Al4MoNi5 [No. 123], +1.5% biaxial strain parallel to (001), zero out-of-plane strain; GGA-PBEsol; density of electronic states g(E) within roughly 0.2 eV on either side of the Fermi level: 0.633 states/eV per atom; strain energy per atom: 6.025 meV/atom; half-trace of the in-plane stress tensor (compression negative): 5.600 GPa
CoFe2MnNi [No. 42], +1% strain applied along the [010] axis; GGA-PBEsol; density of electronic states g(E) within roughly 0.2 eV on either side of the Fermi level: 1.232 states/eV per atom; spin polarization near the Fermi level: -1.02 %; maximum atom-resolved spin moment: 2.285 Bohr magnetons; strain energy per atom: 0.512 meV/atom; uniaxial stress (tension positive): 1.425 GPa
yuanjiangite (AuSn); HSE12; density of electronic states g(E) within roughly 0.2 eV on either side of the Fermi level: 0.276 states/eV per atom; mean Fermi speed: 13.88 10⁵ m/s
Ni2GeSi [P21/m], +2% biaxial strain in the (001) plane, other dimensions held; r2SCAN meta-GGA; density of electronic states g(E) within roughly 0.2 eV on either side of the Fermi level: 0.266 states/eV per atom; strain energy per atom: 11.60 meV/atom; half-trace of the in-plane stress tensor (compression negative): 7.152 GPa
A15 AlV3, +1.5% biaxial strain parallel to (001), zero out-of-plane strain; GGA-PBEsol; density of electronic states g(E) within roughly 0.2 eV on either side of the Fermi level: 1.837 states/eV per atom; strain energy per atom: 4.852 meV/atom; half-trace of the in-plane stress tensor (compression negative): 4.089 GPa
TiCr5Ga2 [P-4m2], -1.5% uniaxial strain along [100]; GGA-PBEsol; density of electronic states g(E) within roughly 0.2 eV on either side of the Fermi level: 0.749 states/eV per atom; strain energy per atom: 2.546 meV/atom; uniaxial stress (tension positive): -4.757 GPa
Sc2HfNiCu2Al3 [Amm2], +1.2% biaxial strain in the (001) plane; MS-PBEl; density of electronic states g(E) within roughly 0.2 eV on either side of the Fermi level: 0.583 states/eV per atom
Fe5Mn2Ti [No. 139], +3% biaxial strain parallel to (001), zero out-of-plane strain; r2SCAN meta-GGA (remark: doubtful); density of electronic states g(E) within roughly 0.2 eV on either side of the Fermi level: 0.798 states/eV per atom; spin polarization near the Fermi level: -55.72 %; maximum atom-resolved spin moment: 3.723 Bohr magnetons; strain energy per atom: 18.36 meV/atom; half-trace of the in-plane stress tensor (compression negative): 6.927 GPa
AlPt2Ti [No. 225]; GW (G0W0@PBEsol); density of electronic states g(E) within roughly 0.2 eV on either side of the Fermi level: 0.685 states/eV per atom; mean Fermi speed: 4.696 10⁵ m/s
GaIr [No. 14]; HSE12s; density of electronic states g(E) within roughly 0.2 eV on either side of the Fermi level: 0.367 states/eV per atom
Pt3V [No. 221]; WC; density of electronic states g(E) within roughly 0.2 eV on either side of the Fermi level: 1.069 states/eV per atom; spin polarization near the Fermi level: 74.01 %; maximum atom-resolved spin moment: 1.351 Bohr magnetons; vs observed: Pt3V (phase not stated): ordered moment 1 μB (for V, 1.7 K, atomically ordered)
CoFe6 [No. 166], under an applied pressure of 3 GPa; r2SCAN meta-GGA; density of electronic states g(E) within roughly 0.2 eV on either side of the Fermi level: 0.561 states/eV per atom; spin polarization near the Fermi level: -55.82 %; maximum atom-resolved spin moment: 2.858 Bohr magnetons; orbital magnetic moment μ_L of the most magnetic species: 0.042 Bohr magnetons
IrMnSc [No. 74]; r2SCAN meta-GGA; density of electronic states g(E) within roughly 0.2 eV on either side of the Fermi level: 0.664 states/eV per atom; maximum atom-resolved spin moment: 3.101 Bohr magnetons
CrTa7 [No. 139]; r2SCAN meta-GGA; density of electronic states g(E) within roughly 0.2 eV on either side of the Fermi level: 1.195 states/eV per atom; Hill-averaged shear modulus G_H: 56.70 GPa; modulus of elasticity (Hill average): 155.7 GPa; elastic modulus C11: 280.1 GPa; elastic modulus C12: 172.2 GPa; elastic modulus C13: 162.2 GPa
NpCuPO [P4/nmm], +2.4% uniaxial strain along [001], other dimensions held; GGA-PBEsol; density of electronic states g(E) within roughly 0.2 eV on either side of the Fermi level: 1.389 states/eV per atom; spin polarization near the Fermi level: 94.28 %; maximum atom-resolved spin moment: 2.717 Bohr magnetons; strain energy per atom: 4.895 meV/atom; uniaxial stress (tension positive): 4.604 GPa
Pt2SnU2 [No. 127], shear strain of +4.5% between the [100] and [001] directions; optPBE-vdW; density of electronic states g(E) within roughly 0.2 eV on either side of the Fermi level: 2.339 states/eV per atom; spin polarization near the Fermi level: 71.31 %; maximum atom-resolved spin moment: 1.840 Bohr magnetons
Au4Bi3Ga3 [No. 156], (0001)-plane biaxial strain: -1%; r2SCAN meta-GGA; density of electronic states g(E) within roughly 0.2 eV on either side of the Fermi level: 0.410 states/eV per atom; strain energy per atom: 1.387 meV/atom; half-trace of the in-plane stress tensor (compression negative): -0.917 GPa
Hg3Ir2Sc3 [No. 189]; MS-B86bl; density of electronic states g(E) within roughly 0.2 eV on either side of the Fermi level: 0.617 states/eV per atom
Nb2Mn4GeSi [P4/mmm]; BEEF-vdW; density of electronic states g(E) within roughly 0.2 eV on either side of the Fermi level: 0.874 states/eV per atom; spin polarization near the Fermi level: -67.84 %; maximum atom-resolved spin moment: 0.485 Bohr magnetons
h-ditungsten trinitride, under an applied pressure of 4.5 GPa; HSE03; density of electronic states g(E) within roughly 0.2 eV on either side of the Fermi level: 0.292 states/eV per atom
Pd5Zn3 [No. 65], +3% biaxial strain parallel to (010), zero out-of-plane strain; OFR2; density of electronic states g(E) within roughly 0.2 eV on either side of the Fermi level: 0.380 states/eV per atom
AsC2GaMn4 [No. 187]; mTASK; density of electronic states g(E) within roughly 0.2 eV on either side of the Fermi level: 0.337 states/eV per atom; spin polarization near the Fermi level: 8.36 %; maximum atom-resolved spin moment: 3.240 Bohr magnetons
LiS8 [No. 8]; WC; density of electronic states g(E) within roughly 0.2 eV on either side of the Fermi level: 0.203 states/eV per atom
MoNiRuW [No. 25], +1.6% strain applied along the [010] axis; AM05; density of electronic states g(E) within roughly 0.2 eV on either side of the Fermi level: 0.961 states/eV per atom; mean Fermi speed: 3.507 10⁵ m/s; strain energy per atom: 4.281 meV/atom; uniaxial stress (tension positive): 6.175 GPa
1T-titanium ditelluride, uniaxial [11-20] strain of +1%, laterally clamped; r²SCAN+rVV10; density of electronic states g(E) within roughly 0.2 eV on either side of the Fermi level: 0.418 states/eV per atom; mean Fermi speed: 3.970 10⁵ m/s
As2NNi2Sr2 [No. 12], uniaxial [001] strain of +2%, laterally clamped; r2SCAN meta-GGA; density of electronic states g(E) within roughly 0.2 eV on either side of the Fermi level: 0.589 states/eV per atom; strain energy per atom: 2.904 meV/atom; uniaxial stress (tension positive): 2.347 GPa
VRh [P4/mmm], +1.12% shear strain between [110] and [001]; SCAN+rVV10; density of electronic states g(E) within roughly 0.2 eV on either side of the Fermi level: 1.010 states/eV per atom; mean Fermi speed: 4.562 10⁵ m/s; strain energy per atom: 0.548 meV/atom; shear component of the stress tensor: 1.220 GPa
Co5Ta3 [No. 65], under an applied pressure of 16 GPa; GGA-PBEsol; density of electronic states g(E) within roughly 0.2 eV on either side of the Fermi level: 0.860 states/eV per atom
HfInNb2 [No. 123]; GGA-PBEsol; density of electronic states g(E) within roughly 0.2 eV on either side of the Fermi level: 0.955 states/eV per atom
Au4ScSn [No. 216]; GGA-PBEsol; density of electronic states g(E) within roughly 0.2 eV on either side of the Fermi level: 0.501 states/eV per atom
PbTe5Zn4 [No. 166], under an applied pressure of 1 GPa; GGA-PBEsol (remark: doubtful); density of electronic states g(E) within roughly 0.2 eV on either side of the Fermi level: 0.298 states/eV per atom
La2FeRhGe4 [Amm2]; r2SCAN meta-GGA (remark: doubtful: the average over energy may be far from the value at the Fermi level itself, and can even change the other way); density of electronic states g(E) within roughly 0.2 eV on either side of the Fermi level: 0.408 states/eV per atom